DFT results

According to r2SCAN+rVV10, the 4-cation-layer rutile (P42/mnm) TiO2(110) slab in vacuum (at -2% biaxial strain, bare) (remark: not checked against measurements) has an in-plane stress along the 2.89 Å cell edge in the bulk crystal at the same strain (tensile positive) of -13.78 GPa, a bulk in-plane stress normal to the 2.89 Å cell axis at the film's strain (negative if compressive) of -14.42 GPa, an absolute value of the bulk shear stress τxy at the film's strain (x along the 2.89 Å lattice vector, z along the film normal) of 0.05 GPa, a surface stress σs parallel to the 2.89 Å side of the cell (+ tensile, − compressive) of 2.67 N/m, a surface stress f⊥ (perpendicular to the 2.89 Å cell edge, positive for tension) of 4.54 N/m and an absolute in-plane shear surface stress parallel to the 2.89 Å cell edge of 0.01 N/m.